Formula, Case, Method, Remark, Shortest intracluster Mn–Mn distance [Å], Shortest distance to a surface N atom [Å], Bader charge transfer from the cluster to the support (positive when the cluster loses electrons) [e], Hirshfeld-partitioned net spin moment on the supported cluster [μ_B], "Cluster–support adhesion energy, E_adh (gas-phase cluster fixed in the adsorbed geometry as reference, positive for binding) [eV]"
Mn_4 adsorbed on pristine β-Si3N4(0001), lowest heaped or upright form, r²SCAN+rVV10, "an atom lies within the surface; the surface is metastable, as it has a lower form", 2.66, 2.00, 2.96, 17.2, 11.17